compound; space group; case; functional; remark; result; measured
ordered PtGe0.25Si0.75; Pm; uniaxial strain ε = -0.5% along [010]; PBEsol; -; "length of lattice vector a 5.640 Å; unit cell dimension b 3.605 Å; unit-cell parameter c 5.982 Å; density 12.80 g/cm^3; mean distance to the closest neighbouring atom 2.432 Å; min. Ge–1NN distance 2.506 Å"; -
Cu8O2SeS; F-43m; -; PBEsol; -; "length of lattice vector a 9.218 Å; density 5.523 g/cm^3; mean distance to the closest neighbouring atom 1.889 Å; min. O–1NN distance 1.809 Å; longest O–X distance (X = first-shell neighbor) 1.862 Å"; -
EuPtAlGa2; Imm2; -; PBEsol; -; "length of lattice vector a 4.186 Å; unit cell dimension b 4.250 Å; unit-cell parameter c 10.79 Å; density 8.888 g/cm^3; mean distance to the closest neighbouring atom 2.614 Å"; -
hexagonal NbSi2; -; -; r2SCAN; -; "length of lattice vector a 4.794 Å; unit-cell parameter c 6.575 Å; density 5.674 g/cm^3; mean distance to the closest neighbouring atom 2.575 Å"; a = 4.797 Å (hexagonal), density 5.5 g/cm³ (hexagonal)
Ga4TeSe2S; R3m; -; PBE+D3(BJ); -; "length of lattice vector a 3.814 Å; unit-cell parameter c 47.47 Å; density 4.968 g/cm^3; mean distance to the closest neighbouring atom 2.466 Å; min. Ga–1NN distance 2.413 Å; longest Ga–X distance (X = first-shell neighbor) 2.609 Å"; -
ordered Ta0.5Nb0.5Si; R-3m; -; PBEsol; -; "length of lattice vector a 3.608 Å; unit-cell parameter c 17.65 Å; density 8.260 g/cm^3; mean distance to the closest neighbouring atom 2.550 Å; min. Si–1NN distance 2.549 Å; longest Si–X distance (X = first-shell neighbor) 2.552 Å"; -
ScCd2; P6/mmm; at 3 GPa; r2SCAN; -; "length of lattice vector a 4.767 Å; density 7.205 g/cm^3; mean distance to the closest neighbouring atom 2.888 Å; average distance from the Cd site to its 11 nearest neighbors 3.056 Å"; -
MoWO6; P4mm; -; PBEsol; -; "length of lattice vector a 5.304 Å; unit-cell parameter c 3.963 Å; density 5.596 g/cm^3; mean distance to the closest neighbouring atom 1.817 Å; min. Mo–1NN distance 1.717 Å; longest Mo–X distance (X = first-shell neighbor) 1.891 Å"; -
In4Ga4As7Sb; Amm2; uniaxial strain ε = -1.6% along [100]; PBEsol; -; "length of lattice vector a 4.130 Å; unit cell dimension b 8.383 Å; unit-cell parameter c 23.96 Å; density 5.543 g/cm^3; mean distance to the closest neighbouring atom 2.521 Å; min. Ga–1NN distance 2.476 Å"; -
RbNa5S6; Amm2; (010) plane strained biaxially by -1.5%; LDA; -; "length of lattice vector a 5.139 Å; unit cell dimension b 13.48 Å; unit-cell parameter c 7.697 Å; density 2.446 g/cm^3; mean distance to the closest neighbouring atom 2.480 Å; min. S–1NN distance 2.115 Å"; -
MgCdZn2O4; P3m1; under 4 GPa; LDA; -; "length of lattice vector a 3.238 Å; unit-cell parameter c 10.66 Å; density 5.687 g/cm^3; mean distance to the closest neighbouring atom 1.952 Å; min. O–1NN distance 1.916 Å; longest O–X distance (X = first-shell neighbor) 2.160 Å"; -
Mg2CuO3; Immm; uniaxial strain ε = +0.8% along [010]; PBE; -; "length of lattice vector a 3.010 Å; unit cell dimension b 4.277 Å; unit-cell parameter c 9.004 Å; density 4.589 g/cm^3; mean distance to the closest neighbouring atom 2.116 Å; min. Mg–1NN distance 2.109 Å"; -
Hf2ZrTiN4; Cmmm; -; PBEsol; -; "length of lattice vector a 6.290 Å; unit cell dimension b 8.898 Å; unit-cell parameter c 3.153 Å; density 10.39 g/cm^3; mean distance to the closest neighbouring atom 2.202 Å"; -
delafossite CuAlO2; R-3m; +1.2% biaxial strain in the (0001) plane; PBE; -; "length of lattice vector a 2.917 Å; unit-cell parameter c 17.05 Å; density 4.858 g/cm^3; mean distance to the closest neighbouring atom 1.897 Å; min. Al–1NN distance 1.938 Å; longest Al–X distance (X = first-shell neighbor) 1.938 Å"; "unstrained CuAlO2 (delafossite, R-3m): a = 2.858, c = 16.958 Å; unstrained CuAlO2 (rhombohedral, R-3m): density 5.104 g/cm³ (X-ray)"
Li4CoO3; Cc; -; PBE+U; -; "length of lattice vector a 9.962 Å; unit cell dimension b 5.071 Å; unit-cell parameter c 6.892 Å; conventional unit-cell parameter β 111.5 deg"; -
B2NP; R3m; uniaxial strain ε = +2.4% along [0001]; PBEsol; -; "length of lattice vector a 2.883 Å; unit-cell parameter c 14.76 Å; density 3.123 g/cm^3; mean distance to the closest neighbouring atom 1.696 Å; min. B–1NN distance 1.598 Å; longest B–X distance (X = first-shell neighbor) 2.009 Å"; -
Hf3CN2; Fmmm; -; r2SCAN; -; "length of lattice vector a 4.557 Å; unit cell dimension b 4.559 Å; unit-cell parameter c 13.74 Å; density 13.39 g/cm^3; mean distance to the closest neighbouring atom 2.264 Å"; -
Rb2Fe2ZnO4; C2/c; -; PBE+U; -; "length of lattice vector a 15.60 Å; unit cell dimension b 6.757 Å; unit-cell parameter c 5.803 Å; conventional unit-cell parameter β 101.3 deg"; -
Ni4SiGe3; Cm; -; PBEsol; -; "length of lattice vector a 11.56 Å; unit cell dimension b 3.718 Å; unit-cell parameter c 4.872 Å; density 7.770 g/cm^3; mean distance to the closest neighbouring atom 2.374 Å; conventional unit-cell parameter β 101.0 deg"; -
ordered Al1.5Ga0.5O3; R3; under 8 GPa; PBEsol; -; "length of lattice vector a 4.785 Å; unit-cell parameter c 12.97 Å; density 4.780 g/cm^3; mean distance to the closest neighbouring atom 1.853 Å; min. O–1NN distance 1.847 Å; longest O–X distance (X = first-shell neighbor) 2.074 Å"; -
Sc2GaAlO6; Cm; -; PBE; -; "length of lattice vector a 12.25 Å; unit cell dimension b 3.202 Å; unit-cell parameter c 5.838 Å; density 4.123 g/cm^3; mean distance to the closest neighbouring atom 1.912 Å; conventional unit-cell parameter β 96.10 deg"; -
TiGeO4; Pmn21; -; PBEsol; -; "length of lattice vector a 2.910 Å; unit cell dimension b 9.044 Å; unit-cell parameter c 4.516 Å; density 5.155 g/cm^3; mean distance to the closest neighbouring atom 1.904 Å"; -
Au2CuSn3; R-3c; -; PBEsol; -; "length of lattice vector a 7.432 Å; unit-cell parameter c 15.98 Å; density 10.60 g/cm^3; mean distance to the closest neighbouring atom 2.685 Å"; -
ordered Sc0.5Al0.5N; P3m1; under 20 GPa; PBEsol; -; "length of lattice vector a 3.412 Å; unit-cell parameter c 4.205 Å; density 3.916 g/cm^3; mean distance to the closest neighbouring atom 1.970 Å; min. Sc–1NN distance 1.970 Å; longest Sc–X distance (X = first-shell neighbor) 2.102 Å"; -
Cr2WMoN4; Cm; +1.2% biaxial strain in the (100) plane; PBE; doubtful: the cells may differ in a second way, such as a distortion that only some of them made, so their differences needn't come from the stated change; "length of lattice vector a 12.01 Å; mean distance to the closest neighbouring atom 2.061 Å; min. W–1NN distance 2.084 Å; longest W–X distance (X = first-shell neighbor) 2.155 Å; ε⊥ (normal to the (100) plane) -0.528 %"; -
Mg2SnGeO6; R3; uniaxial strain ε = +1.6% along [1-100]; PBEsol; -; "length of lattice vector a 5.186 Å; unit-cell parameter c 13.81 Å; density 5.263 g/cm^3; mean distance to the closest neighbouring atom 1.958 Å; min. Ge–1NN distance 1.875 Å; longest Ge–X distance (X = first-shell neighbor) 1.996 Å"; -
Ca2InVO6; P21/c; -; PBE; -; "length of lattice vector a 8.157 Å; unit cell dimension b 5.384 Å; unit-cell parameter c 5.630 Å; density 4.593 g/cm^3; mean distance to the closest neighbouring atom 2.016 Å; conventional unit-cell parameter β 90.54 deg"; -
Y2GeSiO7; Cm; uniaxial strain ε = -0.75% along [001]; PBE; -; "length of lattice vector a 6.994 Å; unit cell dimension b 9.180 Å; unit-cell parameter c 4.857 Å; density 4.255 g/cm^3; mean distance to the closest neighbouring atom 1.795 Å; min. Si–1NN distance 1.645 Å"; -
BaCaTiNbO6; P4mm; under 10 GPa; PBE; -; "length of lattice vector a 3.954 Å; unit-cell parameter c 7.892 Å; density 5.575 g/cm^3; mean distance to the closest neighbouring atom 2.102 Å; min. Ba–1NN distance 2.796 Å; longest Ba–X distance (X = first-shell neighbor) 2.884 Å"; -
TiTa2IrCo8; Cm; -; PBE; -; "length of lattice vector a 8.942 Å; unit cell dimension b 5.197 Å; unit-cell parameter c 6.316 Å; density 12.15 g/cm^3; mean distance to the closest neighbouring atom 2.545 Å; conventional unit-cell parameter β 90.22 deg"; -
InCuO; P4322; -; r2SCAN; -; "length of lattice vector a 4.794 Å; unit-cell parameter c 9.457 Å; density 5.941 g/cm^3; mean distance to the closest neighbouring atom 1.999 Å; min. Cu–1NN distance 1.819 Å; longest Cu–X distance (X = first-shell neighbor) 1.819 Å"; -
NbVO4; Cmmm; uniaxial strain ε = +1.5% along [001]; r2SCAN; -; "length of lattice vector a 6.519 Å; unit cell dimension b 6.617 Å; unit-cell parameter c 3.064 Å; density 5.223 g/cm^3; mean distance to the closest neighbouring atom 1.985 Å; min. Nb–1NN distance 1.963 Å"; -